First-principles data

Crystal  Space group  Method  Result
Y3Ni13B2  P6/mmm  r2SCAN meta-GGA  Y 4d electron count per atom (filled states) 2.2; mean energy of the filled yttrium 4d states measured from the Fermi level -2.90 eV; Ni 3d electron count per atom (filled states) 8.8; mean energy of the filled nickel 3d states measured from the Fermi level -2.07 eV; B 2p electron count per atom (filled states) 2.7; mean energy of the filled boron 2p states measured from the Fermi level -4.47 eV
BaCu2Ge3O9·H2O  Cmcm  r2SCAN+U  Ge 4p electron count per atom (filled states) 1.0; centroid of the occupied Ge 4p PDOS (E<sub>VBM</sub> = 0) -5.39 eV; O 2p electron count per atom (filled states) 5.1; centroid of the occupied O 2p PDOS (E<sub>VBM</sub> = 0) -3.63 eV; H 1s electron count per atom (filled states) 0.4; centroid of the occupied H 1s PDOS (E<sub>VBM</sub> = 0) -8.06 eV